Computed values

rubidium nickel oxide (Rb3NiO2) in P4_2/mnm (no spin) was studied in DFT-r2SCAN, where its atomic volume equals 24.0 Å³/atom.